compound; space group; functional; remark; result
SrBrI; P4/nmm; r²SCAN+D3(BJ); without LO-TO splitting; highest optical phonon frequency at Γ 152 cm⁻¹
CaCdO2; Pnma, no. 62; DFT-PBEsol; -; volume per atom 13.4 A^3/atom